DFT results

## amorphous gallium zinc oxide with an atomic Ga:Zn ratio of 1:1, Zn atom (bonded to 4 O at 1.89 to 2.05 Å) (the lower in coupling of 2 such), sample 3, generated by quenching, no defect introduced
LAK on r2SCAN geometries results
remark: such values missed their lab check; a learned potential made the glass
quadrupole coupling C_Q of ⁶⁷Zn: -23.3 MHz

## amorphous phase of In-Ga-Zn-O with 3:2:1 cation stoichiometry, Zn atom (bonded to 5 O; to 4 O without the defect; 2.39 Å from the defect) at interstitial H (charge +1; as a hydroxyl; nearest metals Zn at 2.4 Å, In at 2.5 Å, Zn at 2.5 Å, Ga at 2.6 Å and Zn at 2.7 Å)
r²SCAN results
remark: such values missed their lab check; a learned potential made the glass
quadrupole coupling C_Q of ⁶⁷Zn: 17.5 MHz
field-gradient asymmetry η: 0.64

## amorphous In-Ga-Zn oxide (In:Ga:Zn = 2:1:2), Zn atom (bonded to 4 O; 2.50 Å from the defect) at two interstitial H from a split H2 (charge 0; as one H on metal and a hydroxyl; the metals nearest to either H are In at 1.9 Å, Zn at 2.4 Å, Zn at 2.4 Å, Zn at 2.5 Å and Zn at 2.5 Å)
LAK on r2SCAN geometries results
remark: such values missed their lab check; a learned potential made the glass
quadrupole coupling C_Q of ⁶⁷Zn: -25.0 MHz

## amorphous gallium zinc oxide with an atomic Ga:Zn ratio of 1:5, Zn atom (bonded to 4 O; 3.82 Å from the defect) at an O vacancy holding two H (charge 0; as two H on metals; the missing O was bonded to 1 Ga and 3 Zn; nearest metals Ga at 1.8 Å, Zn at 2.0 Å, Zn at 2.7 Å, Zn at 2.8 Å and Zn at 3.1 Å)
HSE06 on r2SCAN geometries results
remark: such values missed their lab check; a learned potential made the glass
quadrupole coupling C_Q of ⁶⁷Zn: 25.2 MHz

## amorphous indium zinc oxide with an atomic In:Zn ratio of 1:2, Zn atom (bonded to 3 O and 1 H; to 4 O without the defect; 1.69 Å from the defect) at an O vacancy holding one H (charge -1; as H on metal; the missing O was bonded to 4 Zn; nearest metals Zn at 1.8 Å, Zn at 1.8 Å, Zn at 2.0 Å, Zn at 2.1 Å and Zn at 2.9 Å)
LAK on r2SCAN geometries results
remark: such values missed their lab check; a learned potential made the glass; it may ionize in a larger cell; metals trap two of the electrons, and in HSE06 such forms are almost never as stable as charge +1
quadrupole coupling C_Q of ⁶⁷Zn: -15.6 MHz

## amorphous Ga-Zn oxide (Ga:Zn = 2:1), Zn atom (bonded to 4 O at 1.87 to 2.14 Å), defect-free, quenched sample 4
LAK on r2SCAN geometries results
remark: such values missed their lab check; a learned potential made the glass
quadrupole coupling C_Q of ⁶⁷Zn: 30.6 MHz

## amorphous indium zinc oxide with an atomic In:Zn ratio of 5:1, Zn atom (neighbours O at 1.95, 2.00 and 2.07 Å; H at 1.65 Å; nearest metal In at 3.10 Å; 1.65 Å from the defect) at an O vacancy holding two H (charge 0; as two H on metals; the missing O was bonded to 2 In and 1 Zn; nearest metals Zn at 2.0 Å, In at 2.2 Å, In at 2.5 Å, Zn at 2.7 Å and In at 3.5 Å)
r²SCAN results
remark: such values missed their lab check; a learned potential made the glass; includes a lasting rearrangement of the glass
quadrupole coupling C_Q of ⁶⁷Zn: 12.8 MHz
field-gradient asymmetry η: 0.39

## amorphous indium zinc oxide with an atomic In:Zn ratio of 2:1, Zn atom (bonded to 4 O; 3.02 Å from the defect) at an O vacancy (charge +2; the missing O was bonded to 2 In and 1 Zn; nearest metals In at 2.1 Å, Zn at 2.4 Å, In at 3.0 Å, Zn at 3.0 Å and In at 3.2 Å)
r²SCAN results
remark: such values missed their lab check; a learned potential made the glass; includes a lasting rearrangement of the glass
quadrupole coupling C_Q of ⁶⁷Zn: 26.6 MHz
field-gradient asymmetry η: 0.49

## amorphous phase of In-Ga-Zn-O with 4:1:1 cation stoichiometry, Zn atom (bonded to 3 O; to 4 O without the defect; 2.43 Å from the defect) at interstitial H (charge -1; as a hydroxyl; nearest metals Zn at 2.4 Å, In at 2.5 Å, Zn at 2.7 Å, In at 2.8 Å and In at 3.0 Å)
LAK on r2SCAN geometries results
remark: such values missed their lab check; a learned potential made the glass; it may ionize in a larger cell; metals trap two of the electrons, and in HSE06 such forms are almost never as stable as charge +1
quadrupole coupling C_Q of ⁶⁷Zn: 18.7 MHz

## a-InGaZnO4 (low density, 5.24 g/cc), Zn atom (bonded to 3 O; to 4 O without the defect; 2.53 Å from the defect) at an O vacancy with one H 3.7 Å away (charge -1; as H on metal; the missing O was bonded to 1 In and 2 Zn; the metals nearest to the vacant site are In at 1.7 Å, Zn at 1.8 Å, Zn at 1.9 Å, Zn at 2.5 Å and Zn at 3.2 Å)
HSE06 on r2SCAN geometries results
remark: such values missed their lab check; a learned potential made the glass; metals trap two of the electrons, and in HSE06 such forms are almost never as stable as charge +1
quadrupole coupling C_Q of ⁶⁷Zn: 51.0 MHz

## amorphous indium zinc oxide with an atomic In:Zn ratio of 1:5, Zn atom (bonded to 4 O; 2.69 Å from the defect) at an O vacancy holding two H (charge +2; as one H on metal and a hydroxyl; the missing O was bonded to 2 In and 2 Zn; nearest metals Zn at 1.8 Å, In at 2.4 Å, In at 2.4 Å, Zn at 2.8 Å and Zn at 3.6 Å)
HSE06 on r2SCAN geometries results
remark: such values missed their lab check; a learned potential made the glass
quadrupole coupling C_Q of ⁶⁷Zn: -28.2 MHz

## amorphous phase of In-Ga-Zn-O with 3:1:2 cation stoichiometry, Zn atom (bonded to 4 O; 2.73 Å from the defect) at an O vacancy (charge +2; the missing O was bonded to 2 In and 1 Zn; nearest metals Zn at 2.2 Å, In at 2.3 Å, In at 2.4 Å, Zn at 2.7 Å and In at 3.0 Å)
r²SCAN results
remark: such values missed their lab check; a learned potential made the glass; includes a lasting rearrangement of the glass; the sign means little, as η is near 1
quadrupole coupling C_Q of ⁶⁷Zn: -13.1 MHz
field-gradient asymmetry η: 0.90

## amorphous In-Ga-Zn oxide (In:Ga:Zn = 2:1:3), Zn atom (bonded to 5 O; to 4 O without the defect; 2.71 Å from the defect) at interstitial H (charge +1; as a hydroxyl; nearest metals In at 2.4 Å, Zn at 2.4 Å, Zn at 2.5 Å, Zn at 2.6 Å and Zn at 2.7 Å)
LAK on r2SCAN geometries results
remark: such values missed their lab check; a learned potential made the glass
quadrupole coupling C_Q of ⁶⁷Zn: -25.8 MHz

## amorphous Ga-Zn oxide (Ga:Zn = 5:1), Zn atom (bonded to 4 O; 3.70 Å from the defect) at interstitial H (charge -1; as a hydroxyl; nearest metals Ga at 2.3 Å, Ga at 2.6 Å, Ga at 2.7 Å, Zn at 3.0 Å and Ga at 3.2 Å)
HSE06 on r2SCAN geometries results
remark: such values missed their lab check; a learned potential made the glass; metals trap two of the electrons; includes a lasting rearrangement of the glass
quadrupole coupling C_Q of ⁶⁷Zn: -20.5 MHz

## amorphous phase of In-Ga-Zn-O with 1:1:4 cation stoichiometry, Zn atom (bonded to 4 O; 2.43 Å from the defect) at interstitial H (charge +1; as a hydroxyl; nearest metals Zn at 2.4 Å, In at 2.5 Å, Zn at 2.5 Å, In at 2.6 Å and Zn at 2.7 Å)
r²SCAN results
remark: such values missed their lab check; a learned potential made the glass; includes a lasting rearrangement of the glass
quadrupole coupling C_Q of ⁶⁷Zn: 22.3 MHz
field-gradient asymmetry η: 0.23

## amorphous In-Ga-Zn oxide (In:Ga:Zn = 3:1:1), Zn atom (bonded to 6 O; 3.56 Å from the defect) at an O vacancy (charge +2; the missing O was bonded to 2 In and 2 Zn; nearest metals Zn at 2.2 Å, In at 2.5 Å, Zn at 2.6 Å, In at 2.7 Å and Zn at 3.6 Å)
LAK on r2SCAN geometries results
remark: such values missed their lab check; a learned potential made the glass
quadrupole coupling C_Q of ⁶⁷Zn: 15.3 MHz

## amorphous phase of In-Ga-Zn-O with 5:1:3 cation stoichiometry, Zn atom (bonded to 4 O and 1 H; to 4 O without the defect; 1.73 Å from the defect) at an O vacancy holding one H (charge -1; as H on metal; the missing O was bonded to 2 In and 2 Zn; nearest metals In at 1.6 Å, In at 2.0 Å, Zn at 2.1 Å, Zn at 3.2 Å and Zn at 3.5 Å)
HSE06 on r2SCAN geometries results
remark: such values missed their lab check; a learned potential made the glass; metals trap two of the electrons, and in HSE06 such forms are almost never as stable as charge +1
quadrupole coupling C_Q of ⁶⁷Zn: 21.8 MHz

## amorphous phase of In-Ga-Zn-O with 5:1:6 cation stoichiometry, Zn atom (bonded to 5 O at 1.92 to 2.40 Å), sample 7, generated by quenching, no defect introduced
r2SCAN with semicore states results
remark: such values missed their lab check; a learned potential made the glass; the sign means little, as η is near 1
quadrupole coupling C_Q of ⁶⁷Zn: 11.7 MHz

## amorphous gallium zinc oxide with an atomic Ga:Zn ratio of 1:2, Zn atom (bonded to 5 O; 3.16 Å from the defect) at an O vacancy holding one H (charge -1; as H on metal; the missing O was bonded to 1 Ga and 3 Zn; nearest metals Zn at 1.3 Å, Ga at 1.7 Å, Zn at 2.0 Å, Zn at 2.1 Å and Zn at 3.2 Å)
r²SCAN results
remark: such values missed their lab check; a learned potential made the glass; it may ionize in a larger cell; metals trap two of the electrons, and in HSE06 such forms are almost never as stable as charge +1
quadrupole coupling C_Q of ⁶⁷Zn: -22.4 MHz
field-gradient asymmetry η: 0.58

## amorphous In-Zn oxide (In:Zn = 1:3), Zn atom (bonded to 4 O; 3.90 Å from the defect) at an O vacancy holding two H (charge 0; as two H on metals; the missing O was bonded to 4 Zn; nearest metals Zn at 1.7 Å, Zn at 2.0 Å, Zn at 2.5 Å, Zn at 3.1 Å and Zn at 3.4 Å)
r²SCAN results
remark: such values missed their lab check; a learned potential made the glass; includes a lasting rearrangement of the glass
quadrupole coupling C_Q of ⁶⁷Zn: -23.6 MHz
field-gradient asymmetry η: 0.12

## amorphous In-Ga-Zn oxide (In:Ga:Zn = 1:2:1), Zn atom (bonded to 3 O and 2 H; to 4 O without the defect; 1.66 Å from the defect) at an O vacancy holding two H (charge 0; as two H on metals; the missing O was bonded to 2 Ga and 1 Zn; nearest metals Zn at 1.7 Å, Ga at 1.9 Å, Ga at 2.1 Å, Ga at 3.1 Å and Zn at 3.3 Å)
r²SCAN results
remark: such values missed their lab check; a learned potential made the glass
quadrupole coupling C_Q of ⁶⁷Zn: 14.0 MHz
field-gradient asymmetry η: 0.77

## amorphous In-Ga-Zn oxide (In:Ga:Zn = 2:1:1), Zn atom (bonded to 4 O at 1.93 to 2.02 Å), defect-free, quenched sample 8
r2SCAN with semicore states results
remark: such values missed their lab check; a learned potential made the glass
quadrupole coupling C_Q of ⁶⁷Zn: 18.5 MHz

## amorphous phase of In-Ga-Zn-O with 1:4:1 cation stoichiometry, Zn atom (bonded to 5 O; 2.75 Å from the defect) at an O vacancy holding one H (charge -1; as H on metal; the missing O was bonded to 1 In, 2 Ga and 1 Zn; nearest metals Zn at 2.1 Å, In at 2.2 Å, Ga at 2.2 Å, Ga at 2.8 Å and Zn at 3.1 Å)
LAK on r2SCAN geometries results
remark: such values missed their lab check; a learned potential made the glass; it may ionize in a larger cell; metals trap two of the electrons, and in HSE06 such forms are almost never as stable as charge +1
quadrupole coupling C_Q of ⁶⁷Zn: -13.9 MHz

## amorphous phase of In-Ga-Zn-O with 1:3:6 cation stoichiometry, Zn atom (bonded to 5 O at 1.93 to 2.41 Å), sample 6, generated by quenching, no defect introduced
r2SCAN with semicore states results
remark: such values missed their lab check; a learned potential made the glass
quadrupole coupling C_Q of ⁶⁷Zn: 18.7 MHz